Simulation summary

tetragonal GeO2(100) covered by trigonal SrMg2N2(10-11) was studied in r²SCAN+rVV10 with HSE06 band edges, where its barrier height for holes going from SrMg2N2 to GeO2 equals 2.99 eV and its barrier height for electrons going from GeO2 to SrMg2N2 equals 2.19 eV. I4/mmm Th2N2Te(101) on Pnma GeSe(100) was studied in r²SCAN+rVV10 with HSE06 band edges, where its barrier height for holes going from Th2N2Te to GeSe equals 0.08 eV and its barrier height for electrons going from GeSe to Th2N2Te equals 0.80 eV. Within r²SCAN+rVV10 with HSE06 band edges, h-YInO3(10-10) covered by cubic BaS(100) is found to have a barrier height for holes going from BaS to YInO3 of 1.10 eV and a barrier height for electrons going from YInO3 to BaS of 0.60 eV. trigonal SnSe2(0001) covered by cubic CsPbF3(100) was studied in r²SCAN+rVV10 with HSE06 band edges, where its barrier height for holes going from CsPbF3 to SnSe2 equals 1.22 eV. cubic GaP(110) covered by cubic ZnSe(110) was studied in r²SCAN+rVV10 with HSE06 band edges, where its barrier height for holes going from ZnSe to GaP equals -0.48 eV. chalcopyrite CuInTe2(110) covered by cubic GaSb(110) was studied in HSE06, where its barrier height for holes going from GaSb to CuInTe2 equals 0.31 eV. Within r²SCAN+rVV10 with HSE06 band edges, tetragonal ZnGeAs2(110) covered by tetragonal CuInSe2(110) (remark: not checked against measurements) is found to have a barrier height for holes going from CuInSe2 to ZnGeAs2 of -0.40 eV and a barrier height for electrons going from ZnGeAs2 to CuInSe2 of -0.68 eV. tetragonal AgAlSe2(110) covered by chalcopyrite MgGeP2(110), coincidence cell 2 was studied in r²SCAN+rVV10 with HSE06 band edges (remark: this method missed its lab check), where its barrier height for holes going from MgGeP2 to AgAlSe2 equals 0.36 eV and its barrier height for electrons going from AgAlSe2 to MgGeP2 equals 0.13 eV. Within r²SCAN+rVV10 with HSE06 band edges, hexagonal LiO(11-20) covered by cubic AlP(110) is found to have a barrier height for holes going from AlP to LiO of 1.86 eV and a barrier height for electrons going from LiO to AlP of -0.23 eV. Within r²SCAN+rVV10 with HSE06 band edges, tetragonal BaTiO3(110) covered by rhombohedral NaHF2(01-12) is found to have a barrier height for holes going from NaHF2 to BaTiO3 of -4.42 eV and a barrier height for electrons going from BaTiO3 to NaHF2 of 1.71 eV. cubic SrZrO3(100) covered by hexagonal InN(11-20) was studied in r²SCAN+rVV10 with HSE06 band edges, where its barrier height for holes going from InN to SrZrO3 equals 1.16 eV and its barrier height for electrons going from SrZrO3 to InN equals -3.01 eV. Within r²SCAN+rVV10 with HSE06 band edges, tetragonal CdSnAs2(101) covered by tetragonal ZnSnAs2(101), coincidence cell 3 (remark: not checked against measurements) is found to have a barrier height for holes going from ZnSnAs2 to CdSnAs2 of 0.00 eV and a barrier height for electrons going from CdSnAs2 to ZnSnAs2 of 0.45 eV. Within r²SCAN+rVV10 with HSE06 band edges, P63/mmc ScAl3C3(0001) on C2/c Ta2O5(100) is found to have a barrier height for holes going from ScAl3C3 to Ta2O5 of 4.80 eV and a barrier height for electrons going from Ta2O5 to ScAl3C3 of 0.84 eV. chalcopyrite ZnSnSb2(101) covered by chalcopyrite AgGaTe2(101), coincidence cell 2 was studied in r²SCAN+rVV10 with HSE06 band edges (remark: this method missed its lab check), where its barrier height for holes going from AgGaTe2 to ZnSnSb2 equals -0.50 eV and its barrier height for electrons going from ZnSnSb2 to AgGaTe2 equals 0.20 eV. Within r²SCAN+rVV10 with dielectric-dependent hybrid r²SCAN band edges, I-42d ZnSiAs2(110) on F-43m GaAs(110) (remark: not checked against measurements) is found to have a barrier height for holes going from ZnSiAs2 to GaAs of -0.13 eV and a barrier height for electrons going from GaAs to ZnSiAs2 of 0.29 eV. tetragonal AgInSe2(110) covered by cubic InP(110) was studied in r²SCAN+rVV10 with HSE06 band edges (remark: not checked against measurements), where its barrier height for holes going from InP to AgInSe2 equals -0.01 eV and its barrier height for electrons going from AgInSe2 to InP equals 0.49 eV.